DFT results

* splitting of surface-bound SiH$_{3}$Cl into adsorbed SiH$_{2}$Cl and one hydrogen adatom on the silicon-terminated (112) face of tetragonal MoSi$_{2}$ precovered with 14.5 fluorine atoms per square nanometer, periodic surface cell of 1.24 square nanometres: rev-vdW-DF2 (remark: the layer has a lower arrangement that the search missed; the surface itself rearranges; the layer rearranges into a higher form than its reference, and a lower one may exist; may include a further rebuilding of the surface) breaking Si-H bond distance at the TS 2.00 Å, magnitude of the TS imaginary frequency with the slab atoms held fixed 824 1/cm, net Bader charge of the adsorbate at the transition state -0.16 e, ΔZPE‡ (forward) -0.05 eV
* the reaction SiH4* → SiH3* + H* on Si-terminated NiSi2(111): rev-vdW-DF2 breaking Si-H bond distance at the TS 1.74 Å, magnitude of the TS imaginary frequency with the slab atoms held fixed 566 1/cm, net Bader charge of the adsorbate at the transition state -0.21 e, ΔZPE‡ (forward) -0.07 eV
* SiHF$_{2}$* → SiF$_{2}$* + H* on Mo(110): rev-vdW-DF2 breaking Si-H bond distance at the TS 2.04 Å, magnitude of the TS imaginary frequency with the slab atoms held fixed 325 1/cm, net Bader charge of the adsorbate at the transition state -0.67 e, ΔZPE‡ (forward) -0.07 eV
* dissociation of SiH$_{2}$Cl$_{2}$* into SiHCl$_{2}$* and H* on the Si-terminated C54 TiSi$_{2}$(111) surface precovered with 10.3 Cl atoms/nm², periodic surface cell of 1.36 square nanometres: rev-vdW-DF2 (remark: the layer has a lower arrangement that the search missed; the surface itself rearranges; counts from the reactant's rearranged layer; the top may be too high, as its layer is in a higher form than the reactant's; may include a further rebuilding of the surface) breaking Si-H bond distance at the TS 1.97 Å, magnitude of the TS imaginary frequency with the slab atoms held fixed 505 1/cm, net Bader charge of the adsorbate at the transition state -0.27 e, ΔZPE‡ (forward) -0.07 eV
* elementary step *SiHN(C(CH$_{3}$)(NCH(CH$_{3}$)$_{2}$))(CH(CH$_{3}$)$_{2}$) → *SiN(C(CH$_{3}$)(NCH(CH$_{3}$)$_{2}$))(CH(CH$_{3}$)$_{2}$) + *H on δ-Ni$_{2}$Si(100) (Ni-terminated, axes b < a < c): rev-vdW-DF2 (remark: the surface itself rearranges) breaking Si-H bond distance at the TS 2.75 Å, magnitude of the TS imaginary frequency with the slab atoms held fixed 243 1/cm, net Bader charge of the adsorbate at the transition state 0.12 e, ΔZPE‡ (forward) -0.06 eV
* SiHOH* → SiOH* + H* on W(110): rev-vdW-DF2 breaking Si-H bond distance at the TS 1.99 Å, magnitude of the TS imaginary frequency with the slab atoms held fixed 477 1/cm, net Bader charge of the adsorbate at the transition state -0.41 e, ΔZPE‡ (forward) -0.06 eV
* surface step SiHOH(ads) → SiOH(ads) + H(ads) on CsCl-structured RuSi(110) with mixed Ru/Si termination: rev-vdW-DF2 breaking Si-H bond distance at the TS 2.43 Å, magnitude of the TS imaginary frequency with the slab atoms held fixed 258 1/cm, net Bader charge of the adsorbate at the transition state -0.02 e, ΔZPE‡ (forward) -0.05 eV
* Si$_{2}$H$_{6}$(a) + Cl(a) → SiH$_{3}$SiH$_{2}$(a) + HCl(a) on TaSi$_{2}$(10-12) (Si-terminated): rev-vdW-DF2 (remark: a lower path, on which other bonds change too, may exist) breaking Si-H bond distance at the TS 2.10 Å, H···Cl distance in the TS geometry (bond making) 1.61 Å, magnitude of the TS imaginary frequency with the slab atoms held fixed 940 1/cm, net Bader charge of the adsorbate at the transition state -0.72 e, ΔZPE‡ (forward) -0.13 eV
* *SiH$_{2}$F$_{2}$ → *SiHF$_{2}$ + *H on t-WSi$_{2}$(112) (tetragonal phase, Si-terminated): rev-vdW-DF2 breaking Si-H bond distance at the TS 1.69 Å, magnitude of the TS imaginary frequency with the slab atoms held fixed 78 1/cm, net Bader charge of the adsorbate at the transition state -0.34 e, ΔZPE‡ (forward) -0.04 eV
* Si$_{2}$H$_{6}$(a) + F(a) → SiH$_{3}$SiH$_{2}$(a) + HF(a) on NbSi$_{2}$(10-12) (Si-terminated): rev-vdW-DF2 breaking Si-H bond distance at the TS 2.20 Å, H···F distance in the TS geometry (bond making) 1.12 Å, magnitude of the TS imaginary frequency with the slab atoms held fixed 580 1/cm, net Bader charge of the adsorbate at the transition state -0.78 e, ΔZPE‡ (forward) -0.08 eV
* scission of SiHF* into SiF* and H* on the (011) face of PtSi terminated by Si (axes b < a < c): rev-vdW-DF2 (remark: the barrier may be too low, as DFT didn't follow the whole path) breaking Si-H bond distance at the TS 2.25 Å, magnitude of the TS imaginary frequency with the slab atoms held fixed 187 1/cm, net Bader charge of the adsorbate at the transition state 0.17 e, ΔZPE‡ (forward) -0.06 eV
* the reaction Si2H6* → SiH3SiH2* + H* on Co/Si-terminated CoSi(100): rev-vdW-DF2 (remark: the barrier may be too low, as DFT didn't follow the whole path; it probably has a faster way to split) breaking Si-H bond distance at the TS 2.62 Å, magnitude of the TS imaginary frequency with the slab atoms held fixed 345 1/cm, net Bader charge of the adsorbate at the transition state -0.09 e, ΔZPE‡ (forward) -0.06 eV